Calculated properties

PET-OMat-S (machine-learned potential) gives the (112̄0) rhombohedral InGa₂Al₂As₅ surface [R3m] (4.1 Å thick film) a surface energy of 0.46 J/m2. PBEsol gives P-site Si (SiP) in trigonal Li₂BaMgP₂O₈ [P3̄] (on 1 of 6 sublattice sites) a lattice constant a of 5.058 Å, a lattice constant c of 7.073 Å, a mean distance from the doped site to its 4 nearest neighbours of 1.639 Å and a change in volume per atom of 0.827 %. PBEsol gives O-site Cl (ClO) in tetragonal CsOs₂O₆ [I4₁/amd] (on 1 of 24 sublattice sites) a density of states within about 0.4 eV of the Fermi level of 0.527 states/eV per atom. PBE+D3(BJ) predicts that a free-standing 2D crystal of rhombohedral SbVC₂ [R3m] (1-layer) (remark: doubtful) has an ionization energy of 5.87 eV. LDA gives orthorhombic ScB₂ [Cmmm] a density of states within about 0.4 eV of the Fermi level of 0.298 states/eV per atom. r²SCAN+D3(BJ) gives Te-site Br (BrTe) in rhombohedral BiSbSe₂Te [R3m] (on 1 of 7 sublattice sites) a lattice constant a of 4.210 Å, a lattice constant c of 29.41 Å, a mean distance from the doped site to its 3 nearest neighbours of 3.075 Å and a change in volume per atom of 0.746 %. SCAN predicts that trigonal InAl₂As₃ [P3m1] has a theoretical smallest direct gap of 1.014 eV. PBE+D3(BJ) predicts that monoclinic SbGaSe₂Te [C2/m] has a lattice constant a of 18.87 Å, a lattice constant b of 3.919 Å, a lattice constant c of 6.907 Å, a density of 6.241 g/cm³, a mean distance to the nearest neighbour of 2.708 Å and a β of the conventional cell of 96.36 °.